We ran DFT-PBEsol on a (101)-oriented surface of MnFe₂Ni₃ (P4/mmm) (7.2 Å film) (remark: doubtful) and found that its specific surface energy is 2.8 J/m².